First-principles data

Crystal & Space group & Functional & Remark & Result \\
\hline
orthorhombic GaMn$_3$V$_2$ (010) surface & Cmmm & BEEF-vdW, on RPBE's structures & relaxed again to a volume 8% smaller than its try's & adsorption energy of H by BEEF-vdW -0.72 eV; adsorption energy of N by BEEF-vdW -1.92 eV; adsorption energy of H less that of N by BEEF-vdW 1.20 eV \\
tetragonal Nb$_4$SiZn (100) surface & P4/mcc & BEEF-vdW, on RPBE's structures & - & adsorption energy of H by BEEF-vdW -0.84 eV \\